Crystal, Symmetry, System, Theory, Remark, Result
zircon-type hafnium silicate, -, "lanthanum substituting for hafnium, charge 0, spin 1/2, about C1 symmetry, nucleus: O with 1 Si at 1.66 Å and 2 Hf at 2.18 to 2.29 Å, 2.25 Å from the atom with the most spin", PBEsol on HSE06 geometries, the defect's images may have set the spin's place, a_iso(¹⁷O) -33.5 MHz; ¹⁷O anisotropic hfi parameter (A∥ − a)/2 -48.0 MHz; ¹⁷O NQCC 3.37 MHz; spin density integrated over the atom's Voronoi cell 0.301 electrons
magnesium oxide, -, "pair made of a magnesium vacancy defect and scandium substituting for magnesium, charge +1, spin 1, about C2v symmetry, nucleus: O with 5 Mg at 2.04 to 2.08 Å, 3.04 Å from the atom with the most spin, mean of 2 alike", PBEsol on HSE06 geometries, "HSE06, which gave the structure, may spread the hole too far", a_iso(¹⁷O) -3.87 MHz; ¹⁷O anisotropic hfi parameter (A∥ − a)/2 -9.87 MHz; ¹⁷O NQCC -1.57 MHz; spin density integrated over the atom's Voronoi cell 0.154 electrons
baddeleyite-type hafnia, -, "pair made of copper in an interstitial position and lutetium substituting for hafnium, charge +1, spin 1/2, about C1 symmetry, nucleus: O with 1 Cu at 1.91 Å and 3 Hf at 2.13 to 2.19 Å, 1.91 Å from the atom with the most spin", HSE06, -, a_iso(¹⁷O) -33.1 MHz; ¹⁷O anisotropic hfi parameter (A∥ − a)/2 -16.7 MHz; ¹⁷O NQCC -3.18 MHz; η 0.51; spin density integrated over the atom's Voronoi cell 0.091 electrons; N_s↑ − N_s↓ in the atom's PAW sphere 0.004 electrons
monoclinic IGZO, P2/m, "technetium substituting for gallium, Ga and Zn ordered in rows, charge 0, spin 2, about Cs symmetry, nucleus: O with 2 Zn at 1.94 to 1.95 Å, 1 Ga at 2.02 Å and 1 Tc at 2.20 Å, 2.2 Å from the atom with the most spin", DD-PBE0 on HSE06 geometries, -, a_iso(¹⁷O) -22.0 MHz; ¹⁷O anisotropic hfi parameter (A∥ − a)/2 -2.56 MHz; ¹⁷O NQCC 0.50 MHz; spin density integrated over the atom's Voronoi cell 0.154 electrons
cubic yttria, -, "cobalt substituting for yttrium, charge -2, spin 1, on the Y site with 6 O at a mean 2.28 Å, about C1 symmetry, nucleus: O with 1 Co at 2.01 Å and 3 Y at 2.23 to 2.30 Å, 2.01 Å from the atom with the most spin", PBEsol on HSE06 geometries, -, a_iso(¹⁷O) -5.28 MHz; ¹⁷O anisotropic hfi parameter (A∥ − a)/2 1.93 MHz; ¹⁷O NQCC -2.25 MHz; spin density integrated over the atom's Voronoi cell 0.036 electrons
tetragonal STO, -, "nickel substituting for titanium, charge -1, spin 1/2, about C1 symmetry, nucleus: O with 1 Ni at 1.91 Å, 1 Ti at 1.99 Å and 4 Sr at 2.62 to 2.80 Å, 1.91 Å from the atom with the most spin", PBEsol on HSE06 geometries, some of the distortion may be the host's own, a_iso(¹⁷O) -13.6 MHz; ¹⁷O anisotropic hfi parameter (A∥ − a)/2 -1.45 MHz; ¹⁷O NQCC -6.13 MHz; spin density integrated over the atom's Voronoi cell 0.003 electrons
α-Al2O3, R-3c, "C on Al's site next to C on Al's site, charge +3, spin 1/2, about C1 symmetry, nucleus: O with 3 Al at 1.80 to 1.84 Å, 2.63 Å from the atom with the most spin", r2SCAN on HSE06 geometries, in a test radical the isotropic part was over 25% off the all-electron value, a_iso(¹⁷O) -9.21 MHz; ¹⁷O anisotropic hfi parameter (A∥ − a)/2 -7.47 MHz
monoclinic zirconium dioxide, -, "pair made of niobium substituting for zirconium and carbon substituting for oxygen, charge 0, spin 1/2, on the O site with 4 Zr at a mean 2.21 Å, about C1 symmetry, nucleus: O with 3 Zr at 2.05 to 2.17 Å, 2.95 Å from the atom with the most spin", DD-PBE0 on HSE06 geometries, this charge is never the stable one, a_iso(¹⁷O) -6.46 MHz; ¹⁷O anisotropic hfi parameter (A∥ − a)/2 -3.43 MHz; ¹⁷O NQCC -0.59 MHz; spin density integrated over the atom's Voronoi cell 0.024 electrons
β-Ga2O3, C2/m, "Fe on Ga's site next to Li on Ga's site, charge +1, spin 3, on the Ga site with 4 O at a mean 1.84 Å and the Ga site with 6 O at a mean 2.00 Å, about C1 symmetry, nucleus: O with 3 Ga at 1.85 to 2.01 Å, 5.79 Å from the atom with the most spin", PBEsol on HSE06 geometries, not a gapped ground state in this method, a_iso(¹⁷O) -4.94 MHz; ¹⁷O anisotropic hfi parameter (A∥ − a)/2 -5.96 MHz; ¹⁷O NQCC 1.75 MHz; spin density integrated over the atom's Voronoi cell 0.220 electrons
zinc oxide, -, "pair made of sulfur substituting for oxygen and copper substituting for zinc, charge +1, spin 1, about Cs symmetry, nucleus: O with 1 Cu at 1.88 Å and 3 Zn at 1.98 to 2.02 Å, 1.88 Å from the atom with the most spin, mean of 2 alike", r2SCAN on HSE06 geometries, another electronic state than HSE06's; in a test radical the isotropic part was over 25% off the all-electron value, a_iso(¹⁷O) -16.9 MHz; ¹⁷O anisotropic hfi parameter (A∥ − a)/2 -9.09 MHz
ordered Hf0.5Zr0.5O2, Pc, "pair made of scandium substituting for hafnium and aluminum substituting for zirconium, polar orthorhombic phase, Hf and Zr in alternate (001) planes, charge -1, spin 1/2, about C1 symmetry, nucleus: O with 1 Al at 1.98 Å, 1 Zr at 2.04 Å and 1 Hf at 2.13 Å, 2.5 Å from the atom with the most spin", HSE06, this charge is never the stable one, a_iso(¹⁷O) -15.2 MHz; ¹⁷O anisotropic hfi parameter (A∥ − a)/2 -12.1 MHz; ¹⁷O NQCC -1.43 MHz; η 0.66; spin density integrated over the atom's Voronoi cell 0.068 electrons; N_s↑ − N_s↓ in the atom's PAW sphere 0.002 electrons
rutile SnO2, P42/mnm, "Au on Sn's site, charge -1, spin 1, about D2h symmetry, nucleus: O with 3 Sn at 2.04 to 2.08 Å, 4.7 Å from the atom with the most spin, mean of 2 alike", r2SCAN on HSE06 geometries, the ground state is unsure; in a test radical the isotropic part was over 25% off the all-electron value, a_iso(¹⁷O) -9.71 MHz; ¹⁷O anisotropic hfi parameter (A∥ − a)/2 -1.19 MHz
low quartz (silica), -, "pair made of copper in an interstitial position and germanium substituting for silicon, charge 0, spin 1/2, about C1 symmetry, nucleus: O with 2 Si at 1.65 to 1.66 Å and 1 Cu at 1.98 Å, 1.98 Å from the atom with the most spin", HSE06, this charge is never the stable one, a_iso(¹⁷O) -20.2 MHz; ¹⁷O anisotropic hfi parameter (A∥ − a)/2 -3.00 MHz; spin density integrated over the atom's Voronoi cell 0.019 electrons; N_s↑ − N_s↓ in the atom's PAW sphere 0.002 electrons; net p-electron spin within the atom's projector augmented-wave sphere 0.011 electrons
hexagonal lanthana, -, "pair made of hydrogen in an interstitial position and an oxygen vacancy defect, charge -3, spin 1, on the O site with 4 La at a mean 2.39 Å, about C3v symmetry, nucleus: O with 4 La at 2.34 to 2.43 Å, 2.39 Å from the atom with the most spin, mean of 6 alike", HSE06, not fully relaxed, a_iso(¹⁷O) -1.28 MHz; ¹⁷O anisotropic hfi parameter (A∥ − a)/2 -0.89 MHz; ¹⁷O NQCC 0.64 MHz; η 0.61; spin density integrated over the atom's Voronoi cell 0.046 electrons; net p-electron spin within the atom's projector augmented-wave sphere 0.006 electrons
rutile titanium dioxide, P42/mnm, "cobalt substituting for titanium, charge -1, spin 2, about D2h symmetry, nucleus: O with 2 Ti at 1.90 Å and 1 Co at 2.01 Å, 2.01 Å from the atom with the most spin, mean of 4 alike", r2SCAN on HSE06 geometries, the ground state is unsure; in a test radical the isotropic part was over 25% off the all-electron value, a_iso(¹⁷O) -14.5 MHz; ¹⁷O anisotropic hfi parameter (A∥ − a)/2 -2.91 MHz
α-quartz germania, P3121, "pair made of nitrogen substituting for oxygen and hafnium substituting for germanium, charge +1, spin 1, about C1 symmetry, nucleus: O with 2 Ge at 1.74 Å, 3.04 Å from the atom with the most spin", r2SCAN on HSE06 geometries, in a test radical the isotropic part was over 25% off the all-electron value, a_iso(¹⁷O) -4.87 MHz; ¹⁷O anisotropic hfi parameter (A∥ − a)/2 -1.32 MHz